Simulation summary

monoclinic SrZnB2O5 in C2, No. 5 | GGA-PBEsol | electron effective mass: 0.49 m_e
BaCaPCl in R3m | r²SCAN | electron effective mass: 0.51 m_e
rhombohedral potassium metaphosphate in R3m, No. 160 | SCAN | electron effective mass: 0.63 m_e
tetragonal LaTaN2Se in P4mm, No. 99 | SCAN+rVV10 | electron effective mass: 0.44 m_e
monoclinic Cd2Si2P3Sb in C2, No. 5 | r2SCAN+rVV10 | electron effective mass: 0.25 m_e
RbNaZn2As2 in P-3m1 | TASK | electron effective mass: 0.12 m_e
trigonal KIrS2 in P3m1, No. 156 | PBEsol+SOC | electron effective mass: 0.39 m_e
SrAl2O4 in Fd-3m | r²SCAN | electron effective mass: 0.35 m_e
tetragonal CsMgH2F in P4/mmm, No. 123 | HSE | electron effective mass: 0.39 m_e
orthorhombic YMoN3 in Cmcm, No. 63 | GGA-PBEsol | electron effective mass: 0.74 m_e
monoclinic Ca6SSe3Te2 in C2/m, No. 12 | HSE (remark: doubtful) | electron effective mass: 0.36 m_e
triclinic Ge4RuP4 in P1, No. 1 | vdW-DF2 (remark: doubtful) | electron effective mass: 0.26 m_e
rhombohedral Al2B2P3Sb in R3m, No. 160 | mTASK | electron effective mass: 0.34 m_e
trigonal MgBePH in P3m1, No. 156 | TASK | electron effective mass: 0.36 m_e
monoclinic BaSrLa2F10 in C2, No. 5 | HISS+SOC | electron effective mass: 0.78 m_e
monoclinic BaCaPdO4 in P2/m, No. 10 | GGA-PBEsol | electron effective mass: 1.77 m_e
monoclinic RbAg2AuS2 in C2/m, No. 12 | MVS | electron effective mass: 0.47 m_e
rhombohedral K2H6GeO6 in R-3, No. 148 | GGA-PBEsol | electron effective mass: 0.42 m_e
monoclinic Pt2Br5ClI2 in Cm, No. 8 | r2SCAN+D3(BJ) | electron effective mass: 0.51 m_e
monoclinic TlNaCdO2 in C2/m, No. 12 | GGA-PBEsol | electron effective mass: 0.29 m_e
hexagonal KAgTe in P6_3/mmc, No. 194 | MVS | electron effective mass: 0.19 m_e
B2Al2PSb2As in C2 | r²SCAN | electron effective mass: 0.22 m_e
monoclinic LaCuSnS3 in P2_1/m, No. 11 | HSE (remark: doubtful: this method may have relaxed the cell to another structure than the given one) | electron effective mass: 0.83 m_e
Mo4Se5STe2 in P1 | TASK | electron effective mass: 0.75 m_e
tetragonal AgBSnO4 in I-4, No. 82 | GGA-PBEsol | electron effective mass: 0.31 m_e
rhombohedral Ge3SeS5 in R3, No. 146 | HSE06+D3(BJ) | electron effective mass: 0.32 m_e
Ca3Sb2S4Te2 in R-3m | LDA | electron effective mass: 0.19 m_e
monoclinic Rb2Li2SnO4 in C2/m, No. 12 | GGA-PBEsol | electron effective mass: 0.38 m_e
rhombohedral zinc carbodiimide in R-3m, No. 166 | GGA-PBEsol | electron effective mass: 0.69 m_e
rhombohedral Sr3Bi2Se4Te2 in R-3m, No. 166 | HSE06+D3(BJ) | electron effective mass: 0.19 m_e
orthorhombic Au3TaSe2Te2 in Cmm2, No. 35 | MS2 | electron effective mass: 0.24 m_e
orthorhombic BaMgS2 in Cmcm, No. 63 | GLLB-SC | electron effective mass: 0.50 m_e